First-principles data

Crystal, System, Functional, Remark, Result
amorphous In-Ga-Zn oxide (In:Ga:Zn = 1:4:1), "Ga atom (bonded to 4 O; 3.76 Å from the defect) at interstitial H (charge +1; as a hydroxyl; nearest metals Ga at 2.3 Å, Ga at 2.4 Å, Zn at 2.5 Å, Zn at 2.6 Å and Ga at 3.1 Å)", HSE06 on r2SCAN geometries, such values missed their lab check; a learned potential made the glass, quadrupole coupling C_Q of ⁷¹Ga 10.3 MHz
amorphous In-Ga-Zn-O (In:Ga:Zn = 2:3:1), "Ga atom (bonded to 4 O; 3.10 Å from the defect) at interstitial H (charge -1; as H on metal; nearest metals Ga at 1.6 Å, In at 2.0 Å, Zn at 3.0 Å, Ga at 3.1 Å and In at 3.5 Å)", HSE06 on r2SCAN geometries, such values missed their lab check; a learned potential made the glass; usually not the lowest form at this charge; includes a lasting rearrangement of the glass, quadrupole coupling C_Q of ⁷¹Ga 11.8 MHz
amorphous In-Ga-Zn oxide (In:Ga:Zn = 1:3:6), "Ga atom (bonded to 4 O; to 5 O without the defect; 3.86 Å from the defect) at an O vacancy (charge +2; the missing O was bonded to 2 Ga and 1 Zn; nearest metals Ga at 1.6 Å, Ga at 2.0 Å, Zn at 2.4 Å, Ga at 3.3 Å and Zn at 3.3 Å)", HSE06 on r2SCAN geometries, such values missed their lab check; a learned potential made the glass; includes a lasting rearrangement of the glass, quadrupole coupling C_Q of ⁷¹Ga -19.5 MHz
amorphous In-Ga-Zn oxide (In:Ga:Zn = 2:1:3), "Ga atom (bonded to 4 O; 3.76 Å from the defect) at an O vacancy holding one H (charge -1; as H on metal; the missing O was bonded to 2 In and 1 Ga; nearest metals In at 1.9 Å, Ga at 1.9 Å, In at 2.4 Å, Zn at 2.6 Å and Zn at 3.3 Å)", HSE06 on r2SCAN geometries, "such values missed their lab check; a learned potential made the glass; it may ionize in a larger cell; metals trap two of the electrons, and in HSE06 such forms are almost never as stable as charge +1", quadrupole coupling C_Q of ⁷¹Ga 18.8 MHz
amorphous In-Ga-Zn-O (In:Ga:Zn = 1:2:1), "Ga atom (bonded to 3 O; to 4 O without the defect; 2.37 Å from the defect) at an O vacancy (charge 0; the missing O was bonded to 1 In and 2 Ga; nearest metals Ga at 1.6 Å, In at 1.9 Å, Ga at 2.4 Å, Zn at 2.8 Å and In at 3.6 Å)", DFT (r2SCAN), such values missed their lab check; a learned potential made the glass, quadrupole coupling C_Q of ⁷¹Ga 64.3 MHz; field-gradient asymmetry η 0.16
"gallium zinc oxide (amorphous, 1 Ga per 1 Zn)", "Ga atom (bonded to 4 O; 3.36 Å from the defect) at an O vacancy holding one H (charge +1; as H on metal; the missing O was bonded to 2 Ga and 1 Zn; nearest metals Ga at 1.8 Å, Zn at 2.1 Å, Ga at 2.8 Å, Zn at 2.9 Å and Ga at 3.2 Å)", LAK on r2SCAN geometries, such values missed their lab check; a learned potential made the glass, quadrupole coupling C_Q of ⁷¹Ga -17.7 MHz
am-Ga₂O₃, "Ga atom (bonded to 5 O; 4.00 Å from the defect) at an O vacancy holding one H (charge -1; as H on metal; the missing O was bonded to 3 Ga; nearest metals Ga at 1.4 Å, Ga at 1.5 Å, Ga at 2.6 Å, Ga at 2.8 Å and Ga at 3.4 Å)", HSE06 on r2SCAN geometries, such values missed their lab check; a learned potential made the glass; the structure isn't a minimum in HSE06; metals trap two of the electrons, quadrupole coupling C_Q of ⁷¹Ga -17.0 MHz
"indium gallium oxide (amorphous, 1 In per 2 Ga)", "Ga atom (neighbours O at 1.83, 1.98, 2.10 and 2.21 Å; H at 1.56 Å; nearest metal Ga at 2.95 Å; 1.56 Å from the defect) at an O vacancy holding two H (charge 0; as two H on metals; the missing O was bonded to 3 Ga; nearest metals Ga at 1.9 Å, Ga at 2.3 Å, Ga at 2.4 Å, Ga at 2.9 Å and Ga at 3.0 Å)", LAK on r2SCAN geometries, such values missed their lab check; a learned potential made the glass, quadrupole coupling C_Q of ⁷¹Ga -42.8 MHz; field-gradient asymmetry η 0.24
"indium gallium oxide (amorphous, 1 In per 5 Ga)", "Ga atom (bonded to 4 O; 3.50 Å from the defect) at interstitial H (charge -1; as a hydroxyl; nearest metals Ga at 2.2 Å, In at 2.6 Å, Ga at 2.8 Å, Ga at 2.8 Å and Ga at 3.1 Å)", DFT (r2SCAN), "such values missed their lab check; a learned potential made the glass; metals trap two of the electrons, and in HSE06 such forms are almost never as stable as charge +1; includes a lasting rearrangement of the glass", quadrupole coupling C_Q of ⁷¹Ga 21.0 MHz; field-gradient asymmetry η 0.28
"gallium zinc oxide (amorphous, 1 Ga per 2 Zn)", "Ga atom (bonded to 4 O; 3.78 Å from the defect) at an O vacancy holding two H (charge +2; as one H on metal and a hydroxyl; the missing O was bonded to 4 Zn; nearest metals Zn at 1.8 Å, Zn at 1.9 Å, Zn at 2.1 Å, Zn at 2.4 Å and Zn at 3.4 Å)", DFT (r2SCAN), such values missed their lab check; a learned potential made the glass, quadrupole coupling C_Q of ⁷¹Ga 22.0 MHz; field-gradient asymmetry η 0.38
"gallium zinc oxide (amorphous, 5 Ga per 1 Zn)", "Ga atom (bonded to 6 O; 3.94 Å from the defect) at interstitial H (charge -1; as a hydroxyl; nearest metals Zn at 2.2 Å, Ga at 2.6 Å, Ga at 2.7 Å, Ga at 2.8 Å and Ga at 2.9 Å)", DFT (r2SCAN), such values missed their lab check; a learned potential made the glass; metals trap two of the electrons; includes a lasting rearrangement of the glass, quadrupole coupling C_Q of ⁷¹Ga 21.2 MHz; field-gradient asymmetry η 0.42
"gallium zinc oxide (amorphous, 2 Ga per 1 Zn)", "Ga atom (bonded to 4 O at 1.83 to 1.88 Å), quenched sample no. 7, free of defects", HSE06 on r2SCAN geometries, such values missed their lab check; a learned potential made the glass, quadrupole coupling C_Q of ⁷¹Ga 11.5 MHz
amorphous In-Ga-Zn-O (In:Ga:Zn = 4:2:3), "Ga atom (bonded to 4 O; 2.71 Å from the defect) at an O vacancy with one H 3.7 Å away (charge -1; as H on metal; the missing O was bonded to 1 In, 1 Ga and 2 Zn; the metals nearest to the vacant site are Zn at 1.6 Å, In at 2.0 Å, In at 2.2 Å, Zn at 2.3 Å and Ga at 3.0 Å)", LAK on r2SCAN geometries, "such values missed their lab check; a learned potential made the glass; it may ionize in a larger cell; metals trap two of the electrons, and in HSE06 such forms are almost never as stable as charge +1", quadrupole coupling C_Q of ⁷¹Ga 20.3 MHz
"indium gallium oxide (amorphous, 1 In per 1 Ga)", "Ga atom (bonded to 4 O at 1.82 to 1.88 Å), quenched sample no. 7, free of defects", DFT (r2SCAN), such values missed their lab check; a learned potential made the glass, quadrupole coupling C_Q of ⁷¹Ga 10.4 MHz; field-gradient asymmetry η 0.44
amorphous In-Ga-Zn-O (In:Ga:Zn = 1:3:2), "Ga atom (bonded to 4 O at 1.82 to 1.89 Å) (the higher in coupling of 2 such), quenched sample no. 8, free of defects", DFT (r2SCAN), such values missed their lab check; a learned potential made the glass, quadrupole coupling C_Q of ⁷¹Ga 14.9 MHz; field-gradient asymmetry η 0.64
amorphous In-Ga-Zn-O (In:Ga:Zn = 3:2:1), "Ga atom (neighbours O at 1.83, 1.85, 1.87 and 1.90 Å; nearest metal In at 3.11 Å; 2.25 Å from the defect) at interstitial H (charge +1; as a hydroxyl; nearest metals Ga at 2.2 Å, Ga at 2.4 Å, Zn at 2.5 Å, In at 3.0 Å and In at 3.0 Å)", DFT (r2SCAN), such values missed their lab check; a learned potential made the glass, quadrupole coupling C_Q of ⁷¹Ga -23.3 MHz; field-gradient asymmetry η 0.26
amorphous Ga-Zn oxide (Ga:Zn = 1:5), "Ga atom (bonded to 4 O; 3.96 Å from the defect) at interstitial H (charge +1; as a hydroxyl; nearest metals Zn at 2.5 Å, Zn at 2.5 Å, Zn at 2.6 Å, Zn at 2.8 Å and Zn at 2.9 Å)", LAK on r2SCAN geometries, such values missed their lab check; a learned potential made the glass; includes a lasting rearrangement of the glass, quadrupole coupling C_Q of ⁷¹Ga 18.3 MHz
amorphous In-Ga-Zn-O (In:Ga:Zn = 2:1:2), "Ga atom (bonded to 4 O; 2.93 Å from the defect) at an O vacancy holding two H (charge +2; as one H on metal and a hydroxyl; the missing O was bonded to 1 In, 1 Ga and 1 Zn; nearest metals Ga at 1.7 Å, In at 2.3 Å, Zn at 2.4 Å, In at 3.3 Å and Zn at 3.4 Å)", DFT (r2SCAN), "such values missed their lab check; a learned potential made the glass; the sign means little, as η is near 1", quadrupole coupling C_Q of ⁷¹Ga 12.2 MHz; field-gradient asymmetry η 0.90